Simulation summary

At the r2SCAN+rVV10 level, InRh(BO3)2 [R-3] shows a computed band-gap energy of 2.50 eV.

At the r2SCAN+rVV10 level, CsBe4AsP2 [P4/mmm] shows a computed band-gap energy of 0.72 eV.

According to HSEsol, trigonal MgAl2Se4 [P-3m1] has a computed band-gap energy of 0.17 eV.

At the DFT-HSE06 level, tetragonal Pt2BeI [P4/nmm] shows a computed band-gap energy of 0.00 eV.

According to DFT-HSE06, orthorhombic BaCu4CdO4 [C222_1] has a computed band-gap energy of 1.65 eV.

At the DD-RSH-CAM with spin-orbit coupling level, rhombohedral Ba2PI [R-3m] shows a computed band-gap energy of 2.36 eV.

At the DFT-HSE06 level, Cs2MoO4 [C2/m] shows a computed band-gap energy of 6.15 eV.

At the DFT-HSE06 level, hexagonal gadolinium chloride [P6_3/mmc] shows a computed band-gap energy of 4.20 eV.

According to DFT-r2SCAN, trigonal SrMn2NiP2 [P-3m1] has a computed band-gap energy of 0.00 eV.

According to r2SCAN+rVV10, tetragonal Tl5Se2I [I4/mcm] has a computed band-gap energy of 0.91 eV.

According to DFT-HSE06, Ruddlesden–Popper Cs2PbI4 has a computed band-gap energy of 2.30 eV.

At the DFT-HSE06 level, chalcopyrite copper aluminum disulfide shows a computed band-gap energy of 3.16 eV. Experiment gives CuAlS2 (I-42d) a band gap of 3.5 eV (chalcopyrite, 298 K).

According to DFT-HSE06, monoclinic CoMnPN3 [Cc] has a computed band-gap energy of 3.03 eV.

At the DFT-HSE06 level, triclinic Hg3Tc2O8 [P-1] shows a computed band-gap energy of 2.06 eV.

According to DFT-HSE06, cubic barium platinate [Pm-3m] has a computed band-gap energy of 0.00 eV.

At the r2SCAN+rVV10 level, cubic K2LiAlF6 [Fm-3m] shows a computed band-gap energy of 8.97 eV.